Simulation summary

## Hf2Zr2SeS3Te4, sheet
PBEsol results
enthalpy of mixing from the two-dimensional end members HfZrSe2Te2 and HfZrS2Te2 of the same structure type: 0.454 meV per atom

## Hf2Zr2Se3STe4, isolated sheet
r2SCAN results
enthalpy of mixing from the two-dimensional end members HfZrSe2Te2 and HfZrS2Te2 of the same structure type: -0.220 meV per atom

## HfZrSeSTe2, isolated sheet
r2SCAN results
enthalpy of mixing from the two-dimensional end members HfZrSe2Te2 and HfZrS2Te2 of the same structure type: 1.615 meV per atom